Compound & Symmetry & Method & Result \\
\hline
K6SnBr8 & R-3 & r2SCAN+rVV10 & electron effective mass m$_n$* (density of states) 4.9 m₀; conduction-band effective DOS at 300 K 2.7e+20 cm^-3; energy of the next conduction band above the lowest one 0.07 eV; hole effective mass 16 m₀; density of states effective mass of holes 7.6 m₀; effective density of states at the valence band edge at 300 K 5.2e+20 cm^-3 \\
RbKVSe$_2$S & C2/m & r2SCAN+rVV10 & electron effective mass m$_n$* (density of states) 2.3 m₀; conduction-band effective DOS at 300 K 8.7e+19 cm^-3; energy of the next conduction band above the lowest one 0.48 eV; hole effective mass 4.1 m₀; density of states effective mass of holes 8.7 m₀; effective density of states at the valence band edge at 300 K 6.5e+20 cm^-3 \\
C15H13ClNO2PSe & P-1 & r2SCAN+rVV10 & electron effective mass m$_n$* (density of states) 6.9 m₀; conduction-band effective DOS at 300 K 4.6e+20 cm^-3; energy of the next conduction band above the lowest one 0.16 eV; hole effective mass 7.0 m₀; density of states effective mass of holes 5.5 m₀; effective density of states at the valence band edge at 300 K 3.3e+20 cm^-3 \\
RbMnH3 & P63/mmc & DFT-r2SCAN & electron effective mass m$_n$* (density of states) 1.1 m₀; conduction-band effective DOS at 300 K 2.8e+19 cm^-3; energy distance to the next-lowest conduction band with the same spin orientation 0.27 eV; hole effective mass 5.1 m₀; density of states effective mass of holes 12 m₀; effective density of states at the valence band edge at 300 K 1e+21 cm^-3 \\
Na2SO4 & Cmcm & DFT-r2SCAN & electron effective mass m$_n$* (density of states) 0.53 m₀; conduction-band effective DOS at 300 K 9.6e+18 cm^-3; energy of the next conduction band above the lowest one 2.50 eV; hole effective mass 3.8 m₀; density of states effective mass of holes 3.6 m₀; effective density of states at the valence band edge at 300 K 1.7e+20 cm^-3 \\
RbLiHfSe$_3$ & Cmcm & r2SCAN+rVV10 & electron effective mass m$_n$* (density of states) 2.1 m₀; conduction-band effective DOS at 300 K 7.6e+19 cm^-3; energy of the next conduction band above the lowest one 0.06 eV; hole effective mass 0.44 m₀; density of states effective mass of holes 0.70 m₀; effective density of states at the valence band edge at 300 K 1.5e+19 cm^-3 \\
ordered Cd$_{0.5}$Zn$_{0.5}$S & Pmc2$_1$ & DFT-r2SCAN & electron effective mass m$_n$* (density of states) 0.18 m₀; conduction-band effective DOS at 300 K 1.9e+18 cm^-3; energy of the next conduction band above the lowest one 1.23 eV; hole effective mass 0.94 m₀; density of states effective mass of holes 1.1 m₀; effective density of states at the valence band edge at 300 K 3e+19 cm^-3 \\
K3NaVCl6 & R-3c & r2SCAN+U+rVV10 & electron effective mass m$_n$* (density of states) 17 m₀; conduction-band effective DOS at 300 K 1.8e+21 cm^-3; energy distance to the next-lowest conduction band with the same spin orientation 0.00 eV; density of states effective mass of holes 25 m₀; effective density of states at the valence band edge at 300 K 3.2e+21 cm^-3; E(VB) − E(VB−1) in the spin channel of the valence-band maximum 0.00 eV \\
C11H7N & P21 & r2SCAN+rVV10 & electron effective mass m$_n$* (density of states) 3.8 m₀; conduction-band effective DOS at 300 K 1.8e+20 cm^-3; energy of the next conduction band above the lowest one 0.00 eV; hole effective mass 3.0 m₀; density of states effective mass of holes 4.9 m₀; effective density of states at the valence band edge at 300 K 2.7e+20 cm^-3 \\
Rb$_2$Tm$_2$PuS$_6$ & C2/m & r2SCAN+rVV10 & electron effective mass m$_n$* (density of states) 15 m₀; conduction-band effective DOS at 300 K 1.5e+21 cm^-3; energy distance to the next-lowest conduction band with the same spin orientation 0.19 eV; hole effective mass 2.1 m₀; density of states effective mass of holes 3.0 m₀; effective density of states at the valence band edge at 300 K 1.3e+20 cm^-3 \\
MnHfTiO$_6$ & P4$_2$nm & r2SCAN+U & electron effective mass m$_n$* (density of states) 1.5 m₀; conduction-band effective DOS at 300 K 4.4e+19 cm^-3; energy distance to the next-lowest conduction band with the same spin orientation 0.25 eV; hole effective mass 2.0 m₀; density of states effective mass of holes 2.0 m₀; effective density of states at the valence band edge at 300 K 7.2e+19 cm^-3 \\
Sr$_2$NbN$_3$ & C2/c & DFT-r2SCAN & electron effective mass m$_n$* (density of states) 0.89 m₀; conduction-band effective DOS at 300 K 2.1e+19 cm^-3; energy of the next conduction band above the lowest one 0.87 eV; hole effective mass 0.68 m₀; density of states effective mass of holes 0.97 m₀; effective density of states at the valence band edge at 300 K 2.4e+19 cm^-3 \\
KPbVCl6 & P312 & r2SCAN+U+rVV10 & electron effective mass m$_n$* (density of states) 6.5 m₀; conduction-band effective DOS at 300 K 4.2e+20 cm^-3; energy distance to the next-lowest conduction band with the same spin orientation 1.39 eV; absolute energy difference between the majority- and minority-spin conduction band edges 1.28 eV; hole effective mass 2.4 m₀; density of states effective mass of holes 2.4 m₀ \\
HgCd$_2$S$_3$ & Cc & r2SCAN+rVV10 & electron effective mass m$_n$* (density of states) 0.11 m₀; conduction-band effective DOS at 300 K 9.2e+17 cm^-3; energy of the next conduction band above the lowest one 1.73 eV; hole effective mass 0.82 m₀; density of states effective mass of holes 1.9 m₀; effective density of states at the valence band edge at 300 K 6.7e+19 cm^-3 \\
Fe$_2$CrBr$_8$ & Cm & r2SCAN+U+rVV10 & electron effective mass m$_n$* (density of states) 17 m₀; conduction-band effective DOS at 300 K 1.8e+21 cm^-3; energy distance to the next-lowest conduction band with the same spin orientation 0.00 eV; hole effective mass 19 m₀; density of states effective mass of holes 10 m₀; effective density of states at the valence band edge at 300 K 8.4e+20 cm^-3 \\
NpSnCl$_6$ & R-3 & r2SCAN+rVV10 & electron effective mass m$_n$* (density of states) 6.4 m₀; conduction-band effective DOS at 300 K 4e+20 cm^-3; energy distance to the next-lowest conduction band with the same spin orientation 0.01 eV; absolute energy difference between the majority- and minority-spin conduction band edges 0.62 eV; hole effective mass 2.3 m₀; density of states effective mass of holes 1.4 m₀ \\
K$_4$Fe$_3$F$_{12}$ & C2/m & r2SCAN+U & electron effective mass m$_n$* (density of states) 21 m₀; conduction-band effective DOS at 300 K 2.4e+21 cm^-3; energy distance to the next-lowest conduction band with the same spin orientation 0.00 eV; absolute energy difference between the majority- and minority-spin conduction band edges 1.97 eV; density of states effective mass of holes 18 m₀; effective density of states at the valence band edge at 300 K 1.9e+21 cm^-3 \\
CeThN$_3$H & P3m1 & DFT-r2SCAN & electron effective mass m$_n$* (density of states) 25 m₀; conduction-band effective DOS at 300 K 3.2e+21 cm^-3; energy of the next conduction band above the lowest one 0.11 eV; hole effective mass 1.6 m₀; density of states effective mass of holes 3.4 m₀; effective density of states at the valence band edge at 300 K 1.6e+20 cm^-3 \\
cubic strontium iridium niobium oxide Sr2IrNbO6 & Fm-3m, No. 225 & DFT-r2SCAN & electron effective mass m$_n$* (density of states) 3.6 m₀; conduction-band effective DOS at 300 K 1.7e+20 cm^-3; energy of the next conduction band above the lowest one 0.00 eV; hole effective mass 1.7 m₀; density of states effective mass of holes 10 m₀; effective density of states at the valence band edge at 300 K 8.4e+20 cm^-3 \\
K$_2$Na$_2$OsO$_6$ & C2/m & DFT-r2SCAN & electron effective mass m$_n$* (density of states) 2.3 m₀; conduction-band effective DOS at 300 K 8.7e+19 cm^-3; energy of the next conduction band above the lowest one 0.30 eV; hole effective mass 13 m₀; density of states effective mass of holes 11 m₀; effective density of states at the valence band edge at 300 K 8.9e+20 cm^-3 \\
Hg$_2$Sb$_3$Br & C2/c & r2SCAN+rVV10 & electron effective mass m$_n$* (density of states) 0.66 m₀; conduction-band effective DOS at 300 K 1.4e+19 cm^-3; energy of the next conduction band above the lowest one 0.80 eV; hole effective mass 0.32 m₀; density of states effective mass of holes 0.48 m₀; effective density of states at the valence band edge at 300 K 8.3e+18 cm^-3 \\
Ca$_3$ZnAl$_4$O$_{10}$ & Pca2$_1$ & DFT-r2SCAN & electron effective mass m$_n$* (density of states) 0.45 m₀; conduction-band effective DOS at 300 K 7.6e+18 cm^-3; energy of the next conduction band above the lowest one 0.47 eV; hole effective mass 7.8 m₀; density of states effective mass of holes 11 m₀; effective density of states at the valence band edge at 300 K 8.8e+20 cm^-3 \\
BaGeF4 & P4/nmm & r2SCAN+rVV10 & electron effective mass m$_n$* (density of states) 1.8 m₀; conduction-band effective DOS at 300 K 6e+19 cm^-3; energy of the next conduction band above the lowest one 0.00 eV; hole effective mass 2.5 m₀; density of states effective mass of holes 6.6 m₀; effective density of states at the valence band edge at 300 K 4.3e+20 cm^-3 \\
Rb$_5$CuO$_2$(CO$_3$) & Pmm2 & DFT-r2SCAN & electron effective mass m$_n$* (density of states) 0.87 m₀; conduction-band effective DOS at 300 K 2e+19 cm^-3; energy of the next conduction band above the lowest one 1.11 eV; hole effective mass 3.3 m₀; density of states effective mass of holes 6.4 m₀; effective density of states at the valence band edge at 300 K 4e+20 cm^-3 \\
C$_{16}$H$_{14}$N$_2$O$_5$ & P-1 & r2SCAN+rVV10 & electron effective mass m$_n$* (density of states) 6.0 m₀; conduction-band effective DOS at 300 K 3.7e+20 cm^-3; energy of the next conduction band above the lowest one 0.10 eV; hole effective mass 2.0 m₀; density of states effective mass of holes 4.3 m₀; effective density of states at the valence band edge at 300 K 2.3e+20 cm^-3 \\
Na3Ga(SO4)3 & R-3 & DFT-r2SCAN & electron effective mass m$_n$* (density of states) 0.67 m₀; conduction-band effective DOS at 300 K 1.4e+19 cm^-3; energy of the next conduction band above the lowest one 1.43 eV; hole effective mass 19 m₀; density of states effective mass of holes 20 m₀; effective density of states at the valence band edge at 300 K 2.3e+21 cm^-3 \\
NbSeO$_5$ & P1 & r2SCAN+rVV10 & electron effective mass m$_n$* (density of states) 3.4 m₀; conduction-band effective DOS at 300 K 1.6e+20 cm^-3; energy of the next conduction band above the lowest one 0.27 eV; hole effective mass 3.5 m₀; density of states effective mass of holes 6.3 m₀; effective density of states at the valence band edge at 300 K 4e+20 cm^-3 \\
PaVO5 & C2/c & DFT-r2SCAN & electron effective mass m$_n$* (density of states) 8.8 m₀; conduction-band effective DOS at 300 K 6.6e+20 cm^-3; energy of the next conduction band above the lowest one 0.00 eV; hole effective mass 2.6 m₀; density of states effective mass of holes 4.7 m₀; effective density of states at the valence band edge at 300 K 2.6e+20 cm^-3 \\
Sc2(SeO3)3·3H2O & R3c & DFT-r2SCAN & electron effective mass m$_n$* (density of states) 9.7 m₀; conduction-band effective DOS at 300 K 7.5e+20 cm^-3; energy of the next conduction band above the lowest one 0.00 eV; hole effective mass 13 m₀; density of states effective mass of holes 16 m₀; effective density of states at the valence band edge at 300 K 1.5e+21 cm^-3 \\
KScCl$_4$ & Pbcn & r2SCAN+rVV10 & electron effective mass m$_n$* (density of states) 19 m₀; conduction-band effective DOS at 300 K 2e+21 cm^-3; energy of the next conduction band above the lowest one 0.00 eV; hole effective mass 5.9 m₀; density of states effective mass of holes 6.1 m₀; effective density of states at the valence band edge at 300 K 3.8e+20 cm^-3 \\
orthorhombic antiperovskite Ca$_3$GeO & Pnma & DFT-r2SCAN & electron effective mass m$_n$* (density of states) 0.35 m₀; conduction-band effective DOS at 300 K 5.2e+18 cm^-3; energy of the next conduction band above the lowest one 0.01 eV; hole effective mass 0.17 m₀; density of states effective mass of holes 0.34 m₀; effective density of states at the valence band edge at 300 K 5e+18 cm^-3 \\
TlPaWO$_6$ & Imma & DFT-r2SCAN & electron effective mass m$_n$* (density of states) 3.4 m₀; conduction-band effective DOS at 300 K 1.6e+20 cm^-3; energy of the next conduction band above the lowest one 0.00 eV; hole effective mass 2.2 m₀; density of states effective mass of holes 4.1 m₀; effective density of states at the valence band edge at 300 K 2.1e+20 cm^-3 \\